First-principles data

1. cubic Mn₃Si (No. 225): the RPA on formation and cohesion (on r2SCAN's orbitals) cohesive energy by the RPA 3.25 eV per atom
2. trigonal Os₈Ta₃₆C₃₅ (No. 147), spin-restricted: r2SCAN meta-GGA shear modulus 175 GPa, Young's modulus 447 GPa
3. hexagonal Rh₂MnO₅H (No. 194): r2SCAN meta-GGA (remark: the magnetic order is undecided) net moment 0.00 μB per atom
4. triclinic AgFeO₄Se (No. 2): r2SCAN+U+rVV10 largest atomic moment 3.99 μB, magnetisation 0.00 T, lead of parallel spins over the best other order -185 meV per magnetic atom
5. orthorhombic Ga₂Cu₃P₄ (No. 63): r2SCAN+rVV10 energy of formation -0.25 eV per atom
6. cubic Pa₂RbCsTe₆ (No. 225): r2SCAN+rVV10 shear modulus 20 GPa, Young's modulus 53 GPa
7. antiperovskite MgCo3C (Pm-3m): GGA-PBEsol shear modulus 127 GPa, Young's modulus 318 GPa
8. Nb12Mn3Sn (Fm-3), (211) surface: r2SCAN meta-GGA work function 3.91 eV
9. triclinic Sn₂WTi (No. 2): r2SCAN meta-GGA (remark: the magnetic order is undecided) largest atomic moment 0.12 μB, magnetisation 0.01 T, size of the spin polarisation at Fermi level 5 %
10. trigonal BiIn₅Se (No. 150): r2SCAN+rVV10 energy of formation -0.11 eV per atom
11. orthorhombic Ag₂W₅Mg₃ (No. 74): r2SCAN meta-GGA net moment 0.00 μB per atom
12. orthorhombic FeCs₃I₅ (No. 65): r2SCAN+U+rVV10 density 4.50 g/cm³, energy above competing phases 41 meV/atom
13. cubic Mn₃Ti₃C (No. 227): r2SCAN meta-GGA energy of formation -0.36 eV per atom
14. monoclinic Cs₃GeTeS₃ (No. 12), (1 1 0) slab: r2SCAN meta-GGA surface energy 0.15 J/m²
15. cubic CrGe (No. 198), (1 1 0) slab: r2SCAN meta-GGA work function 4.69 eV
16. orthorhombic MoInMnO₄ (No. 74): r2SCAN+U density 6.05 g/cm³, energy above competing phases 9 meV/atom
17. orthorhombic PtRh₅Co₄ (No. 38): r2SCAN meta-GGA volume 13.0 Å³ per atom
18. monoclinic Mo₂YLaN₆ (No. 7): r2SCAN meta-GGA energy of formation -1.06 eV per atom
19. tetragonal AgMgCa₄Si₂ (No. 140): r2SCAN meta-GGA net moment 0.00 μB per atom
20. rhombohedral Ag₃NSeO₃ (No. 161): HSE06 hybrid DFT calculated band gap 2.04 eV
21. monoclinic SnTi₂O₅ (No. 14): r2SCAN+rVV10 density 4.94 g/cm³, energy above competing phases 32 meV/atom, cohesive energy 6.31 eV/atom
22. tetragonal Pt₃Si (No. 140), (1 1 2) slab: r2SCAN meta-GGA surface energy 1.55 J/m²
23. Ti2Cu3Al (P63/mmc), (21-30) surface: r2SCAN meta-GGA surface energy 2.07 J/m²
24. monoclinic FeMnY₂O₆ (No. 14): r2SCAN meta-GGA calculated least direct gap 0.42 eV